With r2SCAN, we obtain for (110) cleavage with Cu replacing Ni atoms at the fracture plane in NiAl (nickel monoaluminide) in Pm-3m (Cu sheet, 2.16 per nm² or 1 per 4 primitive cells of the plane, charge-balanced cell, separation between atomic planes 2.02 Å apart, outermost atoms Ni and Al on either side) (remark: not checked against measurements) an E_seg per Cu atom (bulk → relaxed cleavage surface, negative values weaken cohesion) of -0.37 eV, a change in relaxed work of separation ΔW_sep/W_sep,0 relative to the pure crystal of -3.6 % and a relaxed cleavage energy (sum over both faces) of 3.43 J/m².